Calculations on Cd6Zn2SSe7 (P3m1) (+4.5% (0001) biaxial strain, out-of-plane dimension fixed) with r2SCAN yield an elastic strain energy of 37.22 meV/atom and a mean biaxial stress (tension positive) of 4.479 GPa.
Calculations on Zn2GaPN4 (I-4) (+3% biaxial strain in the (001) plane) with r2SCAN yield an elastic strain energy of 14.25 meV/atom and a mean biaxial stress (tension positive) of 6.945 GPa.
With r2SCAN, we obtain for In2BP3 (I-4m2) (biaxially strained by -1% in the (001) plane) an elastic strain energy of 1.764 meV/atom and a mean biaxial stress (tension positive) of -1.354 GPa.
With GFN1-xTB (tight binding), we obtain for GeSiC2 (P-6m2) (under uniaxial strain of +1.5% in the [1-100] direction, other dimensions fixed) (remark: doubtful: it relaxed to a cell whose proportions differ from the given one's by over 8%) an elastic strain energy of 4.773 meV/atom and a tension-positive uniaxial stress of 5.530 GPa.
With SCAN+rVV10, we obtain for BN (P-6m2) (+0.5% uniaxial strain along [0001]) an elastic strain energy of -0.026 meV/atom and a tension-positive uniaxial stress of 0.198 GPa.
Calculations on MoN2 (P-6m2) (-3% (0001) biaxial strain, out-of-plane dimension fixed) with OFR2 yield an elastic strain energy of 42.36 meV/atom and a mean biaxial stress (tension positive) of -24.99 GPa.
Calculations on zinc-blende CdSe (F-43m) (biaxially strained by -3% in the (110) plane) with PET-OMat-S (machine-learned potential) yield an elastic strain energy of 12.26 meV/atom and a mean biaxial stress (tension positive) of -2.202 GPa.
Calculations on Ga2S2Se (Cc) (biaxially strained by -3% in the (001) plane) with r2SCAN yield an elastic strain energy of 10.39 meV/atom and a mean biaxial stress (tension positive) of -2.636 GPa.
Calculations on Hg5Se2Te3 (R3m) (+1.5% [1-100] uniaxial strain) with GAM yield an elastic strain energy of 0.609 meV/atom and a tension-positive uniaxial stress of 0.447 GPa.
Calculations on stannite Cu2ZnGeTe4 (-3% [110] uniaxial strain) with PBEsol yield an elastic strain energy of 5.002 meV/atom and a tension-positive uniaxial stress of -2.033 GPa.
With BEEF-vdW, we obtain for Hf2GeN4 (I-42d) (-1.2% [001] uniaxial strain) an elastic strain energy of 1.418 meV/atom and a tension-positive uniaxial stress of -2.827 GPa.
Calculations on InGaAl4P6 (P3m1) (biaxially strained by -2% in the (0001) plane) with SevenNet-l3i5+D3(BJ) (machine-learned potential) yield an elastic strain energy of 9.329 meV/atom and a mean biaxial stress (tension positive) of -3.668 GPa.
With LDA, we obtain for 2H-WS2 (P6_3/mmc) (under uniaxial strain of -4.5% in the [1-100] direction, other dimensions fixed) an elastic strain energy of 32.09 meV/atom and a tension-positive uniaxial stress of -13.84 GPa.
With PBEsol, we obtain for cubic CeO2 (biaxially strained by -2.4% in the (001) plane) an elastic strain energy of 20.04 meV/atom and a mean biaxial stress (tension positive) of -10.22 GPa.
With r2SCAN, we obtain for CsRbNa2Ti2O6 (Amm2) (+3.6% [100] uniaxial strain) an elastic strain energy of 12.23 meV/atom and a tension-positive uniaxial stress of 7.072 GPa.
Calculations on SrLi2GeS2Se2 (C2) (biaxially strained by +1% in the (001) plane) with rev-vdW-DF2 yield an elastic strain energy of 1.159 meV/atom and a mean biaxial stress (tension positive) of 0.805 GPa.
Calculations on MgHg4S4Se (R3m) (biaxially strained by -1.6% in the (0001) plane) with r2SCAN yield an elastic strain energy of 3.773 meV/atom and a mean biaxial stress (tension positive) of -1.452 GPa.
With rVV10, we obtain for MgNbVO2F8 (Cm) (+3.6% [100] uniaxial strain) an elastic strain energy of 2.474 meV/atom and a tension-positive uniaxial stress of 1.452 GPa.
With PBEsol, we obtain for CsK3AuCl3 (Pm-3m) (biaxially strained by +3% in the (111) plane) an elastic strain energy of 3.606 meV/atom and a mean biaxial stress (tension positive) of 0.534 GPa.
Calculations on Mg2ZnCdPt2O8 (Imm2) (+1% uniaxial strain along [010], other dimensions held) with r2SCAN yield an elastic strain energy of 1.153 meV/atom and a tension-positive uniaxial stress of 3.166 GPa.
Calculations on CsSiS3 (P-1) (+0.75% [100] uniaxial strain) with r2SCAN yield an elastic strain energy of 0.394 meV/atom and a tension-positive uniaxial stress of 0.596 GPa.
With SevenNet-l3i5 (machine-learned potential), we obtain for TiGeO4 (I-4m2) (-3.6% biaxial strain in the (110) plane, other dimensions held) an elastic strain energy of 37.52 meV/atom and a mean biaxial stress (tension positive) of -15.87 GPa.
Calculations on AgCuAsO4 (I-4) (strained +1.5% in shear between [100] and [001]) with SevenNet-0 (machine-learned potential) yield an elastic strain energy of 0.157 meV/atom and a shear stress component of 0.229 GPa.
Calculations on Sn2Ge3SeTe4 (R3m) (-0.8% biaxial strain in the (11-20) plane) with rev-vdW-DF2 yield an elastic strain energy of 0.875 meV/atom and a mean biaxial stress (tension positive) of -0.609 GPa.